DFT results

We ran SevenNet-0 (machine-learned potential) on the calcium lanthanum niobium oxide Ca2LaNbO6 (space group Pmm2) and found that its E_form is -2.88 eV/atom.